Computed values

Within DFT-r2SCAN, yttrium zinc selenide (Y4ZnSe3) (#139) is found to have a ratio of the second-greatest to the greatest of the three principal plasma energies of 0.90, a share of sunlight that a flat surface absorbs of 55 %, a transmittance of daylight through a film 10 nm thick of 45 %, a plasmonic quality −ε1/ε2 at 633 nm of 0.00, a reflectance at 633 nm of 40 % and a contrast of the reflectance between polarisations at 633 nm of 9 points.
Within G0W0 with spin-orbit coupling, Mg2S2SeZn (#36) is found to have a calculated band gap of 4.50 eV.
Within DFT-r2SCAN, magnesium scandium chromium sulfide (MgScCrS4) (#74) (remark: without scattering by spins) is found to have a lattice thermal conductivity along a at 300 K by the Boltzmann equation in r2SCAN of 13.96 W/(m K), a lattice thermal conductivity along b at 300 K by the Boltzmann equation in r2SCAN of 13.21 W/(m K), a lattice thermal conductivity along c at 300 K by the Boltzmann equation in r2SCAN of 13.09 W/(m K), a mean lattice thermal conductivity with one isotope of each element at 300 K by the Boltzmann equation in r2SCAN of 13.53 W/(m K) and a lattice thermal conductivity in its best direction at 300 K by the Boltzmann equation in r2SCAN of 13.96 W/(m K).
copper palladium oxide (CuPdO2) (#53) was studied in r2SCAN with the gap of HSE06, with independent particles, where its film's extinction coefficient k at 365 nm equals 1.06 and its film's refractive index n at 365 nm equals 3.52.